compound & system & method & ΔE$_{mix}$ vs. isostructural 2D In$_{3}$Se$_{2}$S and 2D Ga$_{3}$Se$_{2}$S [meV per atom] \\
\hline
InGa5Se4S2 & sheet & DFT (PBEsol) & 9.416 \\